Calculated properties

r2SCAN with spin-orbit coupling predicts that Bi2Sb2C3H6Te5Cl2 (space group P1, triclinic) has a CBM spin splitting (r2SCAN) of 40 meV, a linear-in-k spin-splitting parameter of the conduction band edge from r²SCAN of 1.34 eV Å, a relative weight of the Rashba component in the r2SCAN conduction-band-edge spin texture of 98 %, a uniaxial spin fraction at the CB edge (r2SCAN) of 52 %, an overall uniaxial spin fraction at the conduction band minimum in r²SCAN of 52 % and a valley splitting at the valence band maximum (r2SCAN) of 0.000 meV.